First-principles data

Calculations on Au3NO3Se (No. 161) with DFT (PBEsol) yield an orientationally averaged effective hole mass (harmonic average) of 1.001 mₑ, a Voigt–Reuss–Hill shear modulus of 11.33 GPa, a Young's modulus (Voigt–Reuss–Hill average) of 31.87 GPa, an elastic constant C11 of 83.70 GPa and an elastic constant C12 of 48.99 GPa. Calculations on C10H8Cl2CuI2N2 (No. 2) (under uniaxial strain of +0.5% in the [100] direction) with rVV10 yield an orientationally averaged effective hole mass (harmonic average) of 1.905 mₑ, a highest spin moment of any atom of 0.531 μ_B, an energy relative to the unstrained structure of 0.166 meV per atom and a longitudinal stress in uniaxial tension (+) or compression (−) of 0.067 GPa. With TASK, we obtain for CsBrCl2 (caesium dichlorobromide) (No. 194) (+1% isotropic strain within the (0001) plane) (remark: doubtful) an orientationally averaged effective hole mass (harmonic average) of 2.853 mₑ. Calculations on C10F22 (No. 2) with SOGGA (remark: doubtful) yield an orientationally averaged effective hole mass (harmonic average) of 4.638 mₑ. With DFT (r2SCAN), we obtain for AsBiCdO5 (No. 2) (+3% isotropic strain within the (001) plane) (remark: doubtful) an orientationally averaged effective hole mass (harmonic average) of 2.741 mₑ. With DFT (PBEsol), we obtain for BeNa2P2Sn (No. 156) an orientationally averaged effective hole mass (harmonic average) of 0.291 mₑ, a Voigt–Reuss–Hill shear modulus of 20.77 GPa, a Young's modulus (Voigt–Reuss–Hill average) of 53.51 GPa, an elastic constant C11 of 122.5 GPa and an elastic constant C12 of 28.45 GPa. Calculations on O5TiW (No. 26) (+1.5% axial strain along [100] at fixed cross-section) with DFT (PBEsol) (remark: doubtful) yield an orientationally averaged effective hole mass (harmonic average) of 4.989 mₑ. Calculations on a 2D form of SSb4SeTe4 (uniaxial ε = -2% along the shortest lattice translation) with DFT (r2SCAN) yield an orientationally averaged effective hole mass (harmonic average) of 0.291 mₑ, an energy relative to the unstrained structure of 2.344 meV per atom and a 2D uniaxial stress σ (positive in tension) of -1.249 N/m. With r2SCAN+D3(BJ), we obtain for C10H10Cl4N2Zn (No. 14) (remark: doubtful) an orientationally averaged effective hole mass (harmonic average) of 4.285 mₑ. With DFT (r2SCAN), we obtain for In2S8Zn5 (No. 119) (under uniaxial strain of -0.8% in the [110] direction) an orientationally averaged effective hole mass (harmonic average) of 0.614 mₑ. Calculations on CdFr4P2 (No. 166) with DFT (r2SCAN) yield an orientationally averaged effective hole mass (harmonic average) of 1.098 mₑ, a Voigt–Reuss–Hill shear modulus of 5.53 GPa, a Young's modulus (Voigt–Reuss–Hill average) of 14.57 GPa, an elastic constant C11 of 21.98 GPa and an elastic constant C12 of 9.51 GPa. Calculations on Zr2SSe3 (P-1) with vdW-DF2 yield an orientationally averaged effective hole mass (harmonic average) of 0.292 mₑ. With r2SCAN+D3(BJ), we obtain for Cl6Mo (No. 162) (pressurized to 0.5 GPa) (remark: doubtful) an orientationally averaged effective hole mass (harmonic average) of 1.724 mₑ. Calculations on Ga2Se2Te (No. 109) (-1% isotropic strain within the (100) plane) with MS2 yield an orientationally averaged effective hole mass (harmonic average) of 0.461 mₑ, an energy relative to the unstrained structure of 1.171 meV per atom and an avg. in-plane stress (+ = tension) of -0.564 GPa. With PBEsol+D3(BJ), we obtain for CH4N2Se (No. 129) (pressurized to 0.5 GPa) an orientationally averaged effective hole mass (harmonic average) of 1.592 mₑ. With mBEEF, we obtain for Ba4O7SSn2 (No. 12) (remark: doubtful) an orientationally averaged effective hole mass (harmonic average) of 1.047 mₑ. Calculations on Mg5Se4SnTe2 (No. 156) with DFT (r2SCAN) yield an orientationally averaged effective hole mass (harmonic average) of 1.903 mₑ. With DFT (r2SCAN), we obtain for Sn3P4 (P-43m) (-0.8% biaxial strain in the (111) plane) an orientationally averaged effective hole mass (harmonic average) of 0.399 mₑ, a median ħω of optical transitions of 3.826 eV, an energy relative to the unstrained structure of 1.256 meV per atom and an avg. in-plane stress (+ = tension) of -0.969 GPa. With rev-vdW-DF2, we obtain for BiInS3Sb2Te3 (No. 6) (remark: doubtful: the gap is so narrow that the bands may be inverted) an orientationally averaged effective hole mass (harmonic average) of 0.334 mₑ. Calculations on Ge2PtSe2Te2 (No. 12) with TASK (remark: doubtful) yield an orientationally averaged effective hole mass (harmonic average) of 0.369 mₑ. Calculations on Cu2O4ScY (No. 164) (-3.6% isotropic strain within the (0001) plane) with DFT (PBEsol) (remark: doubtful) yield an orientationally averaged effective hole mass (harmonic average) of 1.476 mₑ. Calculations on GeHgLi2S2Se2 (No. 42) with GLLB-SC (remark: doubtful) yield an orientationally averaged effective hole mass (harmonic average) of 1.136 mₑ. Calculations on fcc Ar (Fm-3m) (at 2 GPa) with MS1 (remark: doubtful) yield an orientationally averaged effective hole mass (harmonic average) of 1.916 mₑ. Calculations on MgSe2Te3Zn4 (No. 160) (under uniaxial strain of -2% in the [11-20] direction) with DFT (PBEsol) yield an orientationally averaged effective hole mass (harmonic average) of 0.222 mₑ, an energy relative to the unstrained structure of 2.212 meV per atom and a longitudinal stress in uniaxial tension (+) or compression (−) of -1.283 GPa.